First-principles data

reaction HfCp2Cl2* → HfCp2Cl* + Cl* on Hf/N-terminated HfN(100) | harmonic transition-state theory on rev-vdW-DF2 (remark: this method missed its lab check on barriers; the saddle has no imaginary mode on a rigid slab) | log10 k_fwd (s⁻¹) at 200 °C 6.1 | log10 k_fwd (s⁻¹) at 300 °C 7.2 | log10 k_fwd (s⁻¹) at 400 °C 7.9 | lg(k_rev/s⁻¹) at 300 °C, site-normalised, unit coverages -2.9 | log10 of the reactive sticking coefficient at 300 °C 0.0